Simulation summary

compound & symmetry & system & method & γ_surf [J/m2] \\
\hline
(11-20)-oriented LaPtPdIn surface & #160 & 4.6 Å thick layer & PBEsol & 1.13 \\
Ni6SiS2 & I4mm & (100) surface, 6.9 Å film & r2SCAN & 1.28 \\